Computed values

r2SCAN predicts that CdAg2SnTe4 [I-42m] has a lowest optical phonon frequency at Γ (imaginary shown as negative) of 28.02 1/cm.
PET-OMAD-S (machine-learned potential) predicts that AlB2-type HfB2 [P6/mmm, no. 191] (ε = +2% along [1-100], all other strain components zero) has a lowest optical phonon frequency at Γ (imaginary shown as negative) of 400.7 1/cm.
PBEsol gives rhombohedral ordered Mg0.25Cd0.25Zn0.5Te [R3m, no. 160] a lowest optical phonon frequency at Γ (imaginary shown as negative) of 24.46 1/cm.
r2SCAN predicts that rock-salt ZrN (-1.6% (111) biaxial strain) has a lowest optical phonon frequency at Γ (imaginary shown as negative) of 498.2 1/cm.
HSE06 predicts that ScNbO4 [Cmc21] has a lowest optical phonon frequency at Γ (imaginary shown as negative) of 56.70 1/cm.
r2SCAN predicts that cubic TiNbVW intermetallic [F-43m, no. 216] ((001)-plane biaxial strain: +1.5%, cell clamped out of plane) has a lowest optical phonon frequency at Γ (imaginary shown as negative) of 151.5 1/cm.
PBEsol gives D019 WIr3 [P63/mmc] a lowest optical phonon frequency at Γ (imaginary shown as negative) of 103.6 1/cm.
PBEsol predicts that BaSrCdAs2 [Cmc21] has a lowest optical phonon frequency at Γ (imaginary shown as negative) of 61.38 1/cm.
HSE06 predicts that tetragonal VRhZn intermetallic [P4/nmm, no. 129] (-3% (001) biaxial strain) has a lowest optical phonon frequency at Γ (imaginary shown as negative) of 89.20 1/cm.
PET-OMAD-S (machine-learned potential) predicts that tetragonal PdCuGa2 intermetallic [P4/mmm, no. 123] has a lowest optical phonon frequency at Γ (imaginary shown as negative) of 87.95 1/cm.
SevenNet-l3i5 (machine-learned potential) predicts that hexagonal iridium platinum germanide (IrPtGe) [P-62m, no. 189] has a lowest optical phonon frequency at Γ (imaginary shown as negative) of 44.25 1/cm.
r2SCAN gives tetragonal Sr4PBiO [I4mm, no. 107] a lowest optical phonon frequency at Γ (imaginary shown as negative) of 57.67 1/cm, an average electronic part of the relative permittivity of 7.167 and a polarization-averaged long-wavelength refractive index of 2.677.